First-principles data

Task: estimate the ωB97M-V//ωB97X-D3(BJ) result for the gas-phase reaction CrOCl⁻ → CrCl⁻ + O (remark: not checked against measurements; unsure, as CCSD(T) disagrees; a ground state's spin is unsure).
Answer: dissociation energy at 0 K 5.55 eV

Task: estimate the ωB97M-V//ωB97X-D3(BJ) result for the gas-phase dissociation SiCl3(dmae)⁺ → SiCl3⁺ + dmae (dmae: 2-dimethylaminoethoxo) (remark: not checked against measurements).
Answer: dissociation energy at 0 K 5.11 eV

Task: estimate the ωB97M-V//ωB97X-D3(BJ) result for the gas-phase dissociation HiPr-amd⁺ → CH3CHNHC(CH3)NCH(CH3)2⁺ + CH3 (parent molecule: N,N'-diisopropylacetamidine) (remark: not checked against measurements).
Answer: dissociation energy at 0 K 1.35 eV

Task: estimate the ωB97M-V//ωB97X-D3(BJ) result for the gas-phase dissociation SnCl4(SMe2)⁻ → SnCl3(SMe2) + Cl⁻ (remark: not checked against measurements).
Answer: dissociation energy at 0 K 2.13 eV

Q: What does ωB97M-V//ωB97X-D3(BJ) give for the gas-phase dissociation TiCl(OMe)2⁺ → TiCl(OMe) + OCH3⁺ (rearranged) (remark: not checked against measurements)?
A: The dissociation energy at 0 K is 4.15 eV.

Task: estimate the ωB97M-V//ωB97X-D3(BJ) result for the gas-phase dissociation AsCl2(SH)⁻ → AsCl2 + SH⁻ (remark: not checked against measurements).
Answer: dissociation energy at 0 K 2.03 eV

Task: estimate the ωB97M-V//ωB97X-D3(BJ) result for the gas-phase reaction NbOCl⁻ → NbCl⁻ + O (remark: not checked against measurements; a ground state's spin is unsure).
Answer: dissociation energy at 0 K 8.02 eV

Task: estimate the ωB97M-V//ωB97X-D3(BJ) result for the gas-phase dissociation SnMe3(CH2tBu)⁺ → SnMe3⁺ + CH2tBu (remark: not checked against measurements).
Answer: dissociation energy at 0 K 1.11 eV

Q: What does ωB97M-V//ωB97X-D3(BJ) give for the gas-phase dissociation AlMe(hfac)⁻ → Al(hfac) + CH3⁻ (hfac: hexafluoroacetylacetonato) (remark: not checked against measurements; a ground state's spin is unsure)?
A: The dissociation energy at 0 K is 4.37 eV.

Task: estimate the ωB97M-V//ωB97X-D3(BJ) result for the gas-phase dissociation Si(OMe)3(OEt)⁺ → Si(OMe)3 + OEt⁺ (rearranged) (remark: not checked against measurements).
Answer: dissociation energy at 0 K 2.16 eV

Q: What does ωB97M-V//ωB97X-D3(BJ) give for anion dissociation (SbClBr2⁻ → SbBr2 + Cl⁻, gas phase) (remark: not checked against measurements)?
A: The dissociation energy at 0 K is 1.71 eV.

Task: estimate the ωB97M-V//ωB97X-D3(BJ) result for the gas-phase dissociation BMe2F⁺ → BMe2 + F⁺ (remark: not checked against measurements).
Answer: dissociation energy at 0 K 14.41 eV

Task: estimate the ωB97M-V//ωB97X-D3(BJ) result for the V⁻ + SH dissociation channel of gaseous V(SH)⁻ (remark: not checked against measurements).
Answer: dissociation energy at 0 K 3.70 eV

Task: estimate the ωB97M-V//ωB97X-D3(BJ) result for the gas-phase dissociation GeMe2F⁻ → GeMeF + CH3⁻ (remark: not checked against measurements).
Answer: dissociation energy at 0 K 3.30 eV

Q: What does ωB97M-V//ωB97X-D3(BJ) give for the gas-phase dissociation GeMe3(OPh)⁻ → GeMe2(OPh)⁻ + CH3 (remark: not checked against measurements; the ion is at best metastable)?
A: The dissociation energy at 0 K is 0.78 eV.

Q: What does ωB97M-V//ωB97X-D3(BJ) give for the gas-phase dissociation Si(O)MeCl⁺ → Si(O)Me⁺ + Cl (remark: not checked against measurements)?
A: The dissociation energy at 0 K is 2.65 eV.

Task: estimate the ωB97M-V//ωB97X-D3(BJ) result for the gas-phase dissociation MoCpH⁺ → MoH + Cp⁺ (remark: not checked against measurements).
Answer: dissociation energy at 0 K 5.12 eV

Task: estimate the ωB97M-V//ωB97X-D3(BJ) result for the gas-phase dissociation InCl3(OMe2)⁺ → InCl2(OMe2)⁺ + Cl (remark: not checked against measurements).
Answer: dissociation energy at 0 K 0.78 eV

Q: What does ωB97M-V//ωB97X-D3(BJ) give for IF⁻ → F⁻ + I (gas phase) (remark: not checked against measurements)?
A: The dissociation energy at 0 K is 1.46 eV.

Q: What does ωB97M-V//ωB97X-D3(BJ) give for Cl loss from BCl(AsH3)⁺ to give B(AsH3)⁺ in the gas phase (remark: not checked against measurements)?
A: The dissociation energy at 0 K is 4.42 eV.

Task: estimate the ωB97M-V//ωB97X-D3(BJ) result for the gas-phase dissociation V(NEtMe)⁻ → V + NEtMe⁻ (remark: not checked against measurements; a ground state's spin is unsure).
Answer: dissociation energy at 0 K 2.84 eV

Task: estimate the ωB97M-V//ωB97X-D3(BJ) result for the gas-phase dissociation SiI(OMe)3⁻ → SiI(OMe)2⁻ + OCH3 (remark: not checked against measurements; the ion is at best metastable).
Answer: dissociation energy at 0 K 2.51 eV

Q: What does ωB97M-V//ωB97X-D3(BJ) give for the gas-phase dissociation GeCpCl3⁻ → GeCl3⁻ + Cp (remark: not checked against measurements)?
A: The dissociation energy at 0 K is 0.12 eV.

Task: estimate the ωB97M-V//ωB97X-D3(BJ) result for the gas-phase dissociation BCl2(PH3)⁻ → BCl(PH3)⁻ (rearranged) + Cl (remark: not checked against measurements).
Answer: dissociation energy at 0 K 2.19 eV

Task: estimate the ωB97M-V//ωB97X-D3(BJ) result for the gas-phase dissociation CF2=C=CF2⁻ → C3F3 + F⁻ (parent molecule: tetrafluoroallene) (remark: not checked against measurements).
Answer: dissociation energy at 0 K 2.38 eV

Q: What does ωB97M-V//ωB97X-D3(BJ) give for cleavage of free W(C6H6)(CO)3⁺ into W(CO)3 and C6H6 with the charge remaining on W(CO)3 (remark: not checked against measurements)?
A: The dissociation energy at 0 K is 4.16 eV.

Task: estimate the ωB97M-V//ωB97X-D3(BJ) result for the dissociation of gas-phase PtBr⁺ into Pt⁺ and Br (remark: not checked against measurements; includes a large, rough spin-orbit shift).
Answer: dissociation energy at 0 K 2.22 eV

Task: estimate the ωB97M-V//ωB97X-D3(BJ) result for anion dissociation (RhOF⁻ → RhF + O⁻, gas phase) (remark: not checked against measurements; unsure, as CCSD(T) disagrees).
Answer: dissociation energy at 0 K 5.15 eV

Q: What does ωB97M-V//ωB97X-D3(BJ) give for the gas-phase dissociation InCpMe2⁺ → InMe2 + Cp⁺ (remark: not checked against measurements)?
A: The dissociation energy at 0 K is 3.48 eV.

Task: estimate the ωB97M-V//ωB97X-D3(BJ) result for the reaction CH3F⁺(g) → CH2F(g) + H⁺(g) (remark: not checked against measurements).
Answer: dissociation energy at 0 K 5.44 eV

Q: What does ωB97M-V//ωB97X-D3(BJ) give for the gas-phase dissociation InMe(SiH3)⁺ → In(SiH3)⁺ + CH3 (remark: not checked against measurements)?
A: The dissociation energy at 0 K is 2.57 eV.

Task: estimate the ωB97M-V//ωB97X-D3(BJ) result for anion dissociation (WOF⁻ → WO + F⁻, gas phase) (remark: not checked against measurements; a ground state's spin is unsure).
Answer: dissociation energy at 0 K 4.37 eV